DFT results

The (11-1) surface of monoclinic MoO2 (space group P21/c) (O termination above O and Mo4O4) was studied in r2SCAN meta-GGA, where its isotropic part of the surface stress tensor (positive for tension) equals 0.3 N/m.

Within r2SCAN meta-GGA, the (100) surface of CaCl2-type PtO2 (O termination above Pt) is found to have a vacuum work function of 7.18 eV.

An O atom occupying a F lattice site in rutile MgF2 (space group P42/mnm) was studied in r2SCAN with HSE06 band edges, where its zero-phonon energy for hole capture at a centre of charge -1 equals 5.16 eV, its reorganization energy for hole capture by the q = -1 defect equals 1.76 eV, its mean phonon energy of the q → q + 1 hole-capture transition with q = -1 equals 62 meV, its lower limit on the Huang–Rhys factor for hole capture by a center of charge -1 equals 28.2, its classical barrier for nonradiative hole capture in charge state -1 equals 1.63 eV and its PL peak position for radiative hole capture by the -1 charge state equals 3.39 eV.

Within r2SCAN with HSE06 band edges, F on O's site in Sr2Bi2O5 (space group P21/m) (site 4f at 0.19 0.51 0.93, in the growth that favours it most) is found to have an E_f(q = +1, EF = E_VBM) of -1.22 eV, an E_f(q = 0, EF = E_VBM) of 1.44 eV and an E_f(q = -1, EF = E_VBM) of 4.24 eV.

Within r2SCAN with HSE06 band edges, a vacant Na site in triclinic Na2HfSi2O7 (space group P-1) (Wyckoff position 2i (0.24, 0.39, 0.11), at the chemical potential limit that most favours the defect) (remark: further charges may be stable) is found to have a defect formation energy at mid-gap of -0.30 eV.

A neutral vacant Cu site in cubic Cu7Al (space group Fm-3m) (4a position, fractional coordinates 0, 0, 0, copper-rich environment) was studied in r2SCAN meta-GGA, where its formation energy before relaxation equals 1.06 eV and its change in net magnetic moment equals 0.0 Bohr magnetons.

Within r2SCAN meta-GGA, the (001) surface of tetragonal CuGaSnS4 (space group I-4) (half a layer of Ga termination above 2 S) is found to have an average surface energy of 0.81 J m-2, an occupied surface-state level above the bulk VBM of 0.52 eV and an isotropic part of the mean tensile surface stress of 0.3 N/m.

Within r2SCAN meta-GGA, a random alloy of Zn0.743Sn0.257Se (space group F-43m) (remark: The cell didn't keep the structure that is given, since its atoms moved up to 1.4 Å from their sites and it was strained by 7%, so its values are those of a distorted form) is found to have a ΔEf of -0.65 eV per atom.

The (11-20) surface of 6H-ZnS (ZnS termination above ZnS, from the bulk band edges) was studied in HSE06 hybrid DFT, where its E_vac − E_CBM equals 3.38 eV. Experimentally, ZnS (cubic, F-43m) has an electron affinity of 3.9 eV (298 K).

rhombohedral Cu2PtCl6 (space group R-3) was studied in r2SCAN+rVV10, where its ΔE_hull equals 29 meV atom⁻¹, its cohesive energy (E_coh) equals 3.19 eV per atom, its calculated density equals 4.72 g/cm³ and its ΔEf with SOC equals -0.717 eV per atom.

A vacant Sr site in orthorhombic SrBiO2Br (space group Cmcm) was studied in DD-RSH-CAM (remark: further charges may be stable), where its transition level (4+/2+) above Ev equals 0.24 eV, its transition level (4+/2+) below Ec equals 5.03 eV, its transition level (2+/2-) above Ev equals 1.60 eV and its transition level (2+/2-) below Ec equals 3.67 eV.

A B atom occupying a Si lattice site in zinc-blende GeSi (growth conditions giving the lowest defect formation energy) was studied in r2SCAN with HSE06 band edges, where its E_f(q = 0, EF = E_VBM) equals 1.32 eV and its E_f(q = -1, EF = E_VBM) equals 1.36 eV.

Within r2SCAN+rVV10, the (010) surface of GeSiS3 (space group P21/c) (ending in S over Ge, from the bulk band edges) is found to have an E_vac − E_CBM of 4.06 eV.

Within r2SCAN meta-GGA, the (10-11) surface of rhombohedral Fe6Si (space group R-3m) (Fe termination above Fe and Si and, on the other side, Fe termination above Fe, Fe, Fe and Si) is found to have an average surface energy of 2.57 J m-2 and an isotropic part of the mean tensile surface stress of 1.4 N/m.

Within r2SCAN meta-GGA, the (110) surface of fluorite-type HoH2 (HoH2 termination above HoH2) is found to have a vacuum work function of 1.76 eV.

Within r2SCAN meta-GGA, the (10-113) surface of rhombohedral Ba4Sr8Ca (space group R-3m) (Ba4Sr8Ca termination above Ba4Sr8Ca) is found to have an isotropic part of the surface stress tensor (positive for tension) of -0.1 N/m.

A Te atom occupying an As lattice site in orthorhombic RbGe3As3 (space group Pnma) (Wyckoff 4c, x = 0.12, y = 0.25, z = 0.42, in the chemical potential limit that most favors the defect) was studied in r2SCAN+rVV10 with HSE06 band edges (remark: further charges may be stable), where its E_f(q = +1, EF = E_VBM) equals 0.53 eV, its E_f(q = 0, EF = E_VBM) equals 1.44 eV and its E_f(q = -1, EF = E_VBM) equals 2.23 eV.

A Fe atom occupying a Zn lattice site in chalcopyrite ZnGeP2 (growth conditions giving the lowest defect formation energy) was studied in r2SCAN with HSE06 band edges, where its E_f(q = +2, EF = E_VBM) equals 1.40 eV, its E_f(q = +1, EF = E_VBM) equals 0.97 eV, its E_f(q = 0, EF = E_VBM) equals 1.12 eV, its E_f(q = -1, EF = E_VBM) equals 2.10 eV, its E_f(q = -2, EF = E_VBM) equals 4.25 eV and its E_f(q = -3, EF = E_VBM) equals 6.71 eV.

Within r2SCAN with HSE06 band edges, interstitial H in sodalite-type Ca4Al6O13 is found to have a zero-phonon energy for hole capture at a centre of charge 0 of 3.76 eV, a reorganization energy for hole capture by the q = 0 defect of 2.92 eV, a mean phonon energy of the q → q + 1 hole-capture transition with q = 0 of 137 meV and a classical barrier for nonradiative hole capture in charge state 0 of 0.06 eV.

Within r2SCAN+rVV10, rhombohedral La4C2S (space group R-3m) is found to have a volume of 25.8 Å³ per atom.

The (10-1) surface of monoclinic Cu2(PO4)F (space group C2/c) (O termination above CuO) was studied in r2SCAN meta-GGA, where its out-of-plane displacement of outer oxygen atoms (positive away from the slab centre) equals -0.03 Å.

A K atom occupying a Ba lattice site in tetragonal Ba4Zr3O10 (space group I4/mmm) (site multiplicity 4, Wyckoff letter e, coordinates 0 0 0.3) was studied in r2SCAN with HSE06 band edges, where its zero-phonon line energy E_ZPL for capture of an electron by the defect with charge 0 equals 3.97 eV, its relaxation energy for electron capture in charge state 0 equals 1.14 eV, its average vibrational quantum for electron capture by a centre of charge 0 equals 47 meV, its lower bound on the electron–phonon coupling strength (Huang–Rhys S) for electron capture at defect charge 0 equals 24.2, its classical electron capture barrier for charge state 0 equals 1.74 eV and its luminescence peak if a centre of charge 0 captures an electron radiatively equals 2.82 eV.

Mg on Zn's site next to a vacancy of O in wurtzite ZnO (space group P63mc) was studied in HSE06 hybrid DFT, where its transition level (2+/0) above Ev equals 1.76 eV and its transition level (2+/0) below Ec equals 0.77 eV.

Within r2SCAN meta-GGA, the (001) surface of orthorhombic Sr2CuO3 (space group Immm) (O termination above Sr) is found to have an out-of-plane displacement of outer oxygen atoms (positive away from the slab centre) of -0.01 Å.